Simulation summary

formula, symmetry, case, method, remark, result
α-cristobalite SiO2(101) with 4.9 single silanols per nm², -, "reaction Zr-O-H* + InMe3 → Zr-O-InMe2* + CH4 (next cycle's ligand exchange; following O-H* + ZrCl4 → O-ZrCl3* + HCl and then O-ZrCl3* + H2O → O-ZrCl2(OH)* + HCl and then O-ZrCl2(OH)* + H2O → O-ZrCl(OH)2* + HCl and then O-ZrCl(OH)2* + H2O → O-Zr(OH)3* + HCl; the grafted Zr is bonded to one O and one OH of the surface), 1.63 nm² cell", r2SCAN+rVV10, this method missed its lab check on barriers; other bonds change too, E(TS) − E(adsorbed products) 1.50 eV
dissociation step *SiClOCH(CH3)2 → *CH3CH(CH3)O + *SiCl on the (0001) facet of Ti5Si3 terminated by both Si and Ti, -, -, r2SCAN+rVV10//rev-vdW-DF2, "the same calculation in rev-vdW-DF2 missed its lab check; run without spin, with rev-vdW-DF2's change with spin added; the program warned about an electronic state; the barrier may be too low, as DFT didn't follow the whole path", "forward barrier E_a,fwd, referenced to the adsorbed reactant 0.71 eV"
ZrSiO4, I41/amd, "vacancy of O next to interstitial H, charge 0, spin 1/2, about Cs symmetry, nucleus: Zr with 7 O at 2.14 to 2.29 Å, with the most spin", PBEsol on HSE06 geometries, this charge is never the stable one, site spin magnetisation (Voronoi-cell integration) 0.380 electrons
ordered Sc0.125Al0.875N, Cm, "Ir atom occupying a Sc lattice site, ordered alloy", DD-RSH-CAM, "spin-orbit coupling matters here, and is left out; less sure for a partly filled d or f shell; a charge may not be stable", E(2-/3-) - E_VBM 5.76 eV; E_CBM - E(2-/3-) 0.24 eV; E(3-/4-) - E_VBM 5.91 eV; E_CBM - E(3-/4-) 0.09 eV